Formula & Symmetry & Functional & Result \\
\hline
Au₂PtIn & P4/mmm, no. 123 & r2SCAN meta-GGA & number of 5d electrons per gold atom in filled states 9.7; normalized first moment of the occupied Au 5d projected density of states about EF -5.00 eV; number of 5d electrons per platinum atom in filled states 9.2; normalized first moment of the occupied Pt 5d projected density of states about EF -3.21 eV; number of 5s electrons per indium atom in filled states 1.3; normalized first moment of the occupied In 5s projected density of states about EF -6.64 eV \\
Cu₂BeSnTe₄ & I-4, no. 82 & r2SCAN+rVV10 & in-plane electron effective mass m*ab 0.21 m_0; electron effective mass along the c axis 0.25 m_0 \\
Mn₃SbTe₃ & P6₃/m, no. 176 & r2SCAN+rVV10 & Mn spin moment magnitude (with SOC) 3.95 Bohr magnetons; Sb spin moment magnitude (with SOC) 0.34 Bohr magnetons \\
CoGaAlO4 & P4122 & r2SCAN+U & energy offset ΔE to the next same-spin valence band 0.00 eV \\
Ca₃Pd₂Ga₂ & Pbcm, no. 57 & r2SCAN meta-GGA & elastic tensor component C11 88.9 GPa; elastic tensor component C12 37.6 GPa; elastic tensor component C13 44.4 GPa; elastic tensor component C22 85.9 GPa; elastic tensor component C23 48.8 GPa; elastic tensor component C33 96.5 GPa \\
Sr2ScTiO6 & C2/m & r2SCAN meta-GGA & mean Bader charge on strontium atoms 1.63 e; mean Bader charge on scandium atoms 2.07 e; mean Bader charge on titanium atoms 2.35 e; mean Bader charge on oxygen atoms -1.28 e \\
CaCo(SO₄)₂ & C2/m, no. 12 & r2SCAN+U & bulk modulus K 65 GPa \\
Ca4MnN4 & P-1 & r2SCAN meta-GGA & hole eff. mass (28° from [10−1]) 14 m_0; hole eff. mass (13° from [1−11]) 24 m_0; hole mass mh at 13° off the b-axis 34 m_0 \\
ErSnGe & Cmcm, no. 63 & r2SCAN meta-GGA & worst-axis ρ0λ 25.9 ×10⁻¹⁶ Ω m² \\
Mg₄Pd₂PtAg & R-3m, no. 166 & r2SCAN meta-GGA & mean Bader charge on magnesium atoms 1.59 e; mean Bader charge on palladium atoms -1.50 e; mean Bader charge on platinum atoms -2.19 e; mean Bader charge on silver atoms -1.18 e \\
RbNaPa₂S₅ & I4/mcm, no. 140 & r2SCAN+rVV10 & magnetic moment at the Pa site 0.79 Bohr magnetons \\
Y₂Ni₄SbAs₃ & P-4m2, no. 115 & r2SCAN meta-GGA & main component Vzz of the EFG tensor at Y 1.84 ×10²¹ V/m²; EFG asymmetry parameter η at the Y site 0.42; main component Vzz of the EFG tensor at Sb -18.7 ×10²¹ V/m²; EFG asymmetry parameter η at the Sb site 0.00; Sb quadrupolar coupling constant CQ (absolute value) 245 MHz; Sb NQR frequency ν_NQR (highest line) 73.5 MHz \\